InSbTe4 (C2/m) by HSE06 hybrid DFT => calculated bandgap 0.0 eV